First-principles data

Formula & Symmetry & System & Method & Remark & Result \\
\hline
Nb2NiBi & P2_1/m & under biaxial strain of +1% in the (010) plane & r2SCAN+SOC & - & DOS within ~0.2 eV of EF 0.827 states/eV per atom; strain energy per atom 1.292 meV atom⁻¹; avg. in-plane stress (+ = tension) 0.987 GPa \\
YRuZn4 & F-43m & - & rev-vdW-DF2 & - & DOS within ~0.2 eV of EF 0.607 states/eV per atom \\
W2AuAl & I4/mmm & - & r2SCAN+SOC & - & DOS within ~0.2 eV of EF 0.522 states/eV per atom \\
tetragonal Ba2CaReO6 & - & - & SCAN+rVV10 & - & DOS within ~0.2 eV of EF 0.479 states/eV per atom \\
TiC & P63/mmc & at 2 GPa & r²SCAN & - & DOS within ~0.2 eV of EF 0.237 states/eV per atom; avg. Fermi velocity vF 4.452 10⁵ m/s \\
PtLi8 & I4/mmm & - & DFT-LDA & - & DOS within ~0.2 eV of EF 0.405 states/eV per atom \\
Ta5Ru & C2/m & -1.5% biaxial strain in the (001) plane, other dimensions held & WC & - & DOS within ~0.2 eV of EF 0.676 states/eV per atom \\
Au2CuIn & I4/mmm & - & GGA-PBEsol & - & DOS within ~0.2 eV of EF 0.282 states/eV per atom; avg. Fermi velocity vF 12.95 10⁵ m/s; energy relative to the Pmmn phase 17.08 meV atom⁻¹ \\
Cr2Ru & Fd-3m & at a pressure of 4.5 GPa & HSE & - & DOS within ~0.2 eV of EF 0.590 states/eV per atom \\
YbPt5 & Cm & under biaxial strain of -2% in the (001) plane & HSE & - & DOS within ~0.2 eV of EF 0.799 states/eV per atom \\
aluminium diboride & P6/mmm & - & HSE & - & DOS within ~0.2 eV of EF 0.106 states/eV per atom \\
V2Cu & Fmmm & under biaxial strain of +2.4% in the (001) plane & TPSS & doubtful: the k-mesh, or the interpolation on it, may be too coarse & DOS within ~0.2 eV of EF 0.899 states/eV per atom \\